Within DFT-r2SCAN, an In atom (bonded to 5 O; 2.83 Å from the defect) at interstitial H (charge +1; as a hydroxyl; nearest metals Ga at 2.5 Å, In at 2.6 Å, In at 2.8 Å, In at 3.1 Å and In at 3.3 Å) in amorphous In-Ga-Zn-O (In:Ga:Zn = 3:2:1) (remark: not checked against measurements; a learned potential made the glass; without the cell's charged background, about 0.2 eV higher per unit of positive charge; with the core hole its sign may differ) is found to have an initial-state In 1s core-level shift (CLS) from the mean In binding energy in the defect-free film of 0.27 eV and an initial-state In 1s core-level shift (CLS) from the same atom's binding energy in the pristine structure of 0.15 eV.